formula, case, functional, remark, O 1s BE shift (initial state only) vs. mean O BE of the defect-free film [eV], "O 1s binding energy shift without final-state effects, relative to the same atom in the absence of the defect [eV]"
In-Ga-O in the amorphous phase (In:Ga at. ratio 1:5), "O atom (bonded to 1 In and 2 Ga; 3.58 Å from the defect) at interstitial H (charge -1; as H on metal; nearest metals Ga at 1.9 Å, In at 1.9 Å, Ga at 3.0 Å, Ga at 3.2 Å and Ga at 3.5 Å)", r2SCAN meta-GGA, "not checked against measurements; a learned potential made the glass; usually not the lowest form at this charge; without the cell's charged background, about 0.2 eV higher per unit of positive charge; with the core hole its sign may differ", -0.60, -0.10
Ga-Zn-O in the amorphous phase (Ga:Zn at. ratio 1:1), "O atom (bonded to 2 Ga and 1 Zn; 2.64 Å from the defect) at interstitial H (charge +1; as a hydroxyl; nearest metals Zn at 2.3 Å, Zn at 2.3 Å, Ga at 2.4 Å, Zn at 2.5 Å and Ga at 3.0 Å)", r2SCAN meta-GGA, "not checked against measurements; a learned potential made the glass; without the cell's charged background, about 0.2 eV higher per unit of positive charge; with the core hole its sign may differ", 0.39, 0.19
Ga-Zn-O in the amorphous phase (Ga:Zn at. ratio 2:1), "O atom (bonded to 2 Ga and 1 Zn; 2.54 Å from the defect) at interstitial H (charge -1; as a hydroxyl; nearest metals Zn at 2.4 Å, Ga at 2.4 Å, Ga at 2.4 Å, Zn at 2.5 Å and Ga at 2.6 Å)", r2SCAN meta-GGA, "not checked against measurements; a learned potential made the glass; metals trap two of the electrons; includes a lasting rearrangement of the glass; without the cell's charged background, about 0.2 eV higher per unit of positive charge; with the core hole its sign may differ", -0.96, -0.56
amorphous indium gallium zinc oxide with an atomic ratio of In:Ga:Zn = 1:3:6, "O atom (bonded to 4 Zn; 3.64 Å from the defect) at an O vacancy holding two H (charge +2; as one H on metal and a hydroxyl; the missing O was bonded to 2 Ga and 1 Zn; nearest metals Ga at 1.8 Å, Ga at 1.9 Å, Zn at 2.6 Å, Zn at 3.2 Å and Ga at 3.4 Å)", r2SCAN meta-GGA, "not checked against measurements; a learned potential made the glass; without the cell's charged background, about 0.2 eV higher per unit of positive charge; with the core hole its sign may differ", 0.73, -0.02
amorphous In-Ga-Zn oxide (In:Ga:Zn = 3:2:1), "O atom (bonded to 1 In and 2 Ga; 2.68 Å from the defect) at an O vacancy holding two H (charge 0; as two H on metals; the missing O was bonded to 2 In and 2 Ga; nearest metals Ga at 1.6 Å, Ga at 1.9 Å, In at 2.9 Å, In at 3.4 Å and In at 3.5 Å)", r2SCAN meta-GGA, not checked against measurements; a learned potential made the glass; includes a lasting rearrangement of the glass; with the core hole its sign may differ, 0.38, 0.12
low-density non-crystalline InGaZnO₄ (mass density 5.24 g/cm³), "O atom (bonded to 2 In, 1 Ga and 1 Zn; 2.89 Å from the defect) at an O vacancy with one H 2.8 Å away (charge -1; as H on metal; the missing O was bonded to 2 Ga and 2 Zn; the metals nearest to the vacant site are Ga at 1.5 Å, Ga at 1.6 Å, Zn at 2.5 Å, Zn at 2.8 Å and Ga at 3.6 Å)", r2SCAN meta-GGA, "not checked against measurements; a learned potential made the glass; metals trap two of the electrons, and in HSE06 such forms are almost never as stable as charge +1; without the cell's charged background, about 0.2 eV higher per unit of positive charge; with the core hole its sign may differ", 0.11, -0.06
In-Ga-O in the amorphous phase (In:Ga at. ratio 1:2), "O atom (bonded to 2 In and 2 Ga; 3.27 Å from the defect) at an O vacancy (charge +2; the missing O was bonded to 3 Ga; nearest metals Ga at 2.0 Å, Ga at 2.1 Å, Ga at 2.2 Å, In at 3.2 Å and Ga at 3.7 Å)", r2SCAN meta-GGA, "not checked against measurements; a learned potential made the glass; includes a lasting rearrangement of the glass; without the cell's charged background, about 0.2 eV higher per unit of positive charge; with the core hole its sign may differ", 1.03, 0.13